Simulation summary

Compound  Symmetry  Theory  Volume [Å³/atom]
La<sub>2</sub>YRh<sub>2</sub>  R-3  r²SCAN+rVV10  25
LiAc<sub>2</sub>Rh<sub>3</sub>  R-3m  r²SCAN  20
LuScV<sub>2</sub>O<sub>8</sub>  I-4m2  r²SCAN  12
ScGaO<sub>3</sub>  P6<sub>3</sub>cm  r²SCAN  11